clean Ir(111), ordered monolayer of the phosphonic acid C7H9O3P (R-PO(OH)2 → RPO3H* + ½ H2, R = benzyl), 3.93 molecules/nm², 2 per cell by r²SCAN+rVV10 on rev-vdW-DF2 geometries (remark: not checked against measurements) => bare-substrate work function 5.64 eV
clean Al(111), ordered monolayer of the phosphonic acid C8H19O3P (R-PO(OH)2 → RPO3* + H2, R = octyl), 3.63 molecules/nm², 1 per cell by r²SCAN+rVV10 on rev-vdW-DF2 geometries (remark: not checked against measurements) => bare-substrate work function 4.17 eV
bare Cu(110), ordered monolayer of the carboxylic acid C9H18O2 (R-COOH → RCOO* + ½ H2, R = octyl), 4.46 molecules per nm², 2 per cell by BEEF-vdW on rev-vdW-DF2 geometries (remark: not checked against measurements) => bare-substrate work function 4.65 eV
clean Pt(111), ordered monolayer of the phosphonic acid C18H39O3P (R-PO(OH)2 → RPO3H* + ½ H2, R = octadecyl), 5 molecules/nm², 1 per cell by r²SCAN+rVV10 on rev-vdW-DF2 geometries (remark: not checked against measurements) => bare-substrate work function 5.84 eV
bare NiAl(110), ordered monolayer of the carboxylic acid C7H5F9O2 (R-COOH → RCOO* + ½ H2, R = 1H,1H,2H,2H-perfluorohexyl), 3.46 molecules per nm², 2 per cell by optB88-vdW on rev-vdW-DF2 geometries (remark: not checked against measurements; noisy by about 0.05 eV) => bare-substrate work function 4.89 eV